Calculated properties

formula & method & remark & result \\
\hline
amorphous Si67Al33 oxynitride with 65% N & r2SCAN+rVV10 & a learned potential made the glass & average Al Born effective charge Z* 2.80 e; average N Born effective charge Z* -2.35 e; average O Born effective charge Z* -2.00 e; average Si Born effective charge Z* 3.22 e \\
Si-Al-Zr-B-O glass (cation ratio Si:Al:Zr:B = 42:23:23:12) & r2SCAN+rVV10 & a learned potential made the glass & average Al Born effective charge Z* 2.81 e; average B Born effective charge Z* 2.20 e; average O Born effective charge Z* -1.81 e; average Si Born effective charge Z* 3.29 e; average Zr Born effective charge Z* 4.43 e \\